Formula & Symmetry & Case & Method & Remark & Result \\
\hline
Ir & Fm-3m & Co on Ir's site at the intrinsic stacking fault on (111) & r2SCAN & - & QTAIM charge of Co in the site adjacent to the fault plane 0.61 e; distance between cobalt and its closest atom, for Co on the site nearest the fault plane 2.697 Å; net atomic charge of Co from Bader analysis, far from the fault 0.61 e; d$_{NN}$(Co) far from the fault 2.7 Å; V$_{rel}$ (far from the fault) -2.4 Å³ \\
cubic hafnium nitride & Fm$\bar{3}$m & interstitial Co diffusion & r2SCAN & - & net Bader charge of the Co atom in the transition state -0.01 e; magnetic moment of Co at the transition state 0.0 Bohr magnetons; V$_{rel}$ (saddle point) 15.9 Å³; d$_{min}$(Co-N) at the TS 1.90 Å; d$_{min}$(Co-Hf) at the TS 2.13 Å \\
CoSi$_2$(111) without adsorbates, its outer trilayer consisting of one Co plane between two Si planes & - & surface Co atom (bonded to 7 Si, and to I of the adsorbate; 0.5 Å below the adsorbate-free surface's top heavy atom) beside reacted HI (split into I (on Co and Si) and H (on Co)), coverage 0.91 × 10¹⁴ cm⁻² & r2SCAN on r2SCAN+rVV10 geometries & other products may be lower & Co Bader charge (ground state) -0.88 e; final-state Bader charge of Co, including the core-hole charge -0.62 e \\
cubic ruthenium aluminide & Pm$\bar{3}$m & Co_Ru at the unstable stacking fault (USF) of the [001](110) slip system & r2SCAN & this method probably overstates the magnetism & QTAIM charge of Co in the site adjacent to the fault plane -0.81 e; distance between cobalt and its closest atom, for Co on the site nearest the fault plane 2.454 Å; net atomic charge of Co from Bader analysis, far from the fault -1.19 e; d$_{NN}$(Co) far from the fault 2.55 Å \\
excess Co atom in non-crystalline CaMgSi$_2$O$_6$ & - & charge q = 0, average of all cells & r2SCAN & a learned potential made the glass; an electronic state is unsure & Bader charge on the cobalt (Co) atom at the migration transition state 0.32 e; net spin moment at the migration saddle point 1 Bohr magnetons; d$_{NN}$(Co) at the migration transition state 1.91 Å; strain energy of the glass at the transition state of migration 1.25 eV \\
single Co atom on defective monolayer h-BN (free-standing, 4-atom vacancy: one N and its three first neighbours) & - & adatom at its binding site & r2SCAN+rVV10 & - & Bader partial charge of cobalt 1.20 e; Hirshfeld spin population of Co, N↑ − N↓ 1.74 Bohr magnetons; total spin moment of the cell 3 Bohr magnetons; minimum Co–N distance 1.73 Å \\
Ru & P63/mmc & Co on Ru's site at the top of the slip by 1/3[-12-10] on (10-10) & r2SCAN & - & QTAIM charge of Co in the site adjacent to the fault plane 0.27 e; distance between cobalt and its closest atom, for Co on the site nearest the fault plane 2.527 Å; net atomic charge of Co from Bader analysis, far from the fault 0.19 e; d$_{NN}$(Co) far from the fault 2.624 Å; V$_{rel}$ (far from the fault) -2.3 Å³ \\
adsorbate-free Co (0001) facet & - & surface Co atom (bonded to 9 Co, and to Pt of the adsorbate; 0.1 Å below the adsorbate-free surface's top heavy atom) beside reacted Pt(MeCp)Me3 (split into C7H10Pt (on Co) and 2 × CH3 (on Co)), coverage 1.19 × 10¹⁴ cm⁻² & r2SCAN on r2SCAN+rVV10 geometries & other products may be lower & Co Bader charge (ground state) 0.04 e; final-state Bader charge of Co, including the core-hole charge -0.09 e; ground-state local spin moment of Co 1.86 Bohr magnetons; site-resolved Co spin moment after core-hole creation 0.48 Bohr magnetons \\
Co interstitial in hydrogenated amorphous silicon nitride (a-SiN:H, 20 at.% H) & - & charge q = 0, average of all cells & r2SCAN & the glass is a bond-switching model & Bader charge on the cobalt (Co) atom at the migration transition state 0.27 e; net spin moment at the migration saddle point 1 Bohr magnetons; d$_{NN}$(Co) at the migration transition state 1.75 Å; strain energy of the glass at the transition state of migration 1.45 eV \\
cubic nickel monoaluminide & Pm$\bar{3}$m & vacancy-mediated migration of Co, Ni-site substitutional–vacancy pair, vacancy also on the Ni site & r2SCAN & - & Bader charge on Co in the most stable configuration -1.92 e; m_Co, lowest-energy state 1.16 Bohr magnetons; ground-state relaxation volume -2.8 Å³; minimum Co-Al distance in the ground state 2.48 Å; minimum Co-Ni distance in the ground state 2.85 Å \\
Co adatom on suspended graphene with a 5-7 tilt grain boundary (misorientation angle 21.8°) & - & adatom at its binding site & r2SCAN+rVV10 & - & Bader partial charge of cobalt 0.49 e; Hirshfeld spin population of Co, N↑ − N↓ 2.49 Bohr magnetons; total spin moment of the cell 2.9 Bohr magnetons; minimum Co–C distance 2.12 Å \\
trigonal ditungsten carbide & P$\bar{3}$1m & Co interstitial & r2SCAN & - & partial charge on cobalt from Bader analysis -0.33 e; Co magnetic moment 0.0 Bohr magnetons; Ω$_{rel}$ 9.0 Å³; minimum Co-C distance 2.06 Å; minimum Co-W distance 2.39 Å \\